crystal & system & functional & remark & E$_{sol}$(Mg), rock-salt MgO consumed, monoclinic HfO$_{2}$ released [eV per Mg] \\
\hline
Pca2_1 Hf$_{0.5}$Zr$_{0.5}$O$_{2}$ (100) slab in vacuum (6 cation layers) & c-axis polar, Hf and Zr planes alternating, (1×2) cell, no adsorbates, 1 Mg substituted for Hf and 1 O vacancy in each 51 Å² cell, dopants in the first cation layer at the face of lower vacuum level before doping & one-shot HSE06 on r²SCAN+rVV10 orbitals and geometries & not checked against measurements & 0.126 \\